With r²SCAN+rVV10, we obtain for one bromine atom on suspended defect-free monolayer 1H-MoS2 (where it lands) a guest harmonic frequency ω (highest mode, sheet held rigid) of 102 cm-1.
With r²SCAN+rVV10, we obtain for graphene (free-standing) with a divacancy whose 4 rim atoms are O instead of C, plus one Se atom (at the transition state for passing through) (remark: bonds of the sheet break open) a guest harmonic frequency ω (highest mode, sheet held rigid) of 357 cm-1 and a frozen-sheet ν̃_harm of the 2nd highest guest mode of 239 cm-1.
With r²SCAN+rVV10, we obtain for one F atom on free-standing monolayer 1H-WS2 with two S vacancies, one in each face and as close as they can be (where it lands) a guest harmonic frequency ω (highest mode, sheet held rigid) of 393 cm-1, a frozen-sheet ν̃_harm of the 2nd highest guest mode of 321 cm-1 and a fixed-sheet ν̃_harm of the 3rd highest guest mode of 292 cm-1.
Calculations on one He atom on free-standing monolayer 1H-MoSe2 with O in place of one Se of the upper face (at the transition state for passing through) with r²SCAN+rVV10 yield a guest harmonic frequency ω (highest mode, sheet held rigid) of 791 cm-1, a frozen-sheet ν̃_harm of the 2nd highest guest mode of 649 cm-1 and a real wavenumber along the path with the sheet held still of 130 cm-1.
Calculations on one H atom on free-standing graphene with a six-atom hole (one ring) whose 6 rim atoms each carry one H (where it lands) with r²SCAN+rVV10 yield a guest harmonic frequency ω (highest mode, sheet held rigid) of 2837 cm-1, a frozen-sheet ν̃_harm of the 2nd highest guest mode of 1194 cm-1 and a fixed-sheet ν̃_harm of the 3rd highest guest mode of 1108 cm-1.
Calculations on one CO2 molecule on free-standing monolayer h-BN with a 16-atom hole (four rings, fused as in pyrene) whose 10 rim atoms each carry one H (the relaxed defect's two sides differ, and one is called the upper, at the transition state for passing through) with r²SCAN+rVV10 yield a guest harmonic frequency ω (highest mode, sheet held rigid) of 2414 cm-1, a frozen-sheet ν̃_harm of the 2nd highest guest mode of 1355 cm-1, a fixed-sheet ν̃_harm of the 3rd highest guest mode of 649 cm-1 and a 4th highest harmonic wavenumber of the guest species (membrane atoms fixed) of 639 cm-1.
With r²SCAN+rVV10, we obtain for one Ne atom on free-standing graphene with a trivacancy (at the transition state for passing through) a guest harmonic frequency ω (highest mode, sheet held rigid) of 474 cm-1, a frozen-sheet ν̃_harm of the 2nd highest guest mode of 309 cm-1 and an imaginary frequency ν_i of the reaction-coordinate mode (fixed membrane) of 217 cm-1.
With r²SCAN+rVV10, we obtain for one Ar atom on free-standing monolayer 1H-MoSe2 with O in place of one Se of the upper face (at the transition state for passing through) (remark: bonds of the sheet break open; new bonds form within the sheet) a guest harmonic frequency ω (highest mode, sheet held rigid) of 347 cm-1, a frozen-sheet ν̃_harm of the 2nd highest guest mode of 189 cm-1 and a real wavenumber along the path with the sheet held still of 114 cm-1.